Calculated properties

When SnHfO3 in R-3 (-3% biaxial strain in the (0001) plane) is calculated with rev-vdW-DF2, the calculated minimum direct energy gap is 3.201 eV. We ran PET-MAD-S 1.6 (machine-learned potential) on Zr2PbSrS6 in Pmm2 (remark: without LO-TO splitting) and found that its highest optical phonon frequency at Γ is 412 1/cm. When TiPtLa2S6 in Fm-3m is calculated with r²SCAN, the atomic volume is 21 Å^3/atom. When LaYTi2O6 in R32 (at 8 GPa) is calculated with GGA-PBE, the net magnetic moment μ is 0.2 Bohr magnetons per atom. We ran GGA-PBE on FeMnBi2O6 in R3 and found that its formation energy per atom is -1.3 eV/atom. When HgZnTe2 in R3m (+1% biaxial strain in the (0001) plane) is calculated with rev-vdW-DF2, the atomic volume is 34 Å^3/atom. When elpasolite Cs2LiLaCl6 in Fm-3m is calculated with vdW-DF-cx, the atomic volume is 30 Å^3/atom. When Zr3Si3N8 in R-3m is calculated with PET-MAD-S 1.6 (machine-learned potential), the elastic stiffness coefficient c44 is 110.7 GPa, the polycrystalline Poisson's ratio ν (Hill average) is 0.293, the polycrystalline longitudinal sound velocity is 8.954 km/s, the transverse acoustic velocity vT in polycrystalline form is 4.845 km/s and the θD from the mean sound velocity is 722.6 K. We ran PET-MAD-S 1.6 (machine-learned potential) on AlGaNSb in Pmm2 and found that its formation energy per atom is -0.2 eV/atom. We ran DFT-LDA on Ge3SiO8 in R-3 and found that its atomic volume is 8 Å^3/atom. We ran r²SCAN on CdZn2Mg3O6 in Pm and found that its minimum distance from Mg to its nearest neighbors is 1.947 Å and its maximum distance from Mg to its first-shell neighbors is 2.003 Å. We ran PET-OMat-S (machine-learned potential) on TaPb2FeO6 in Fm-3m (-3% uniaxial strain parallel to [001]) (remark: not the ground state) and found that its atomic volume is 13 Å^3/atom.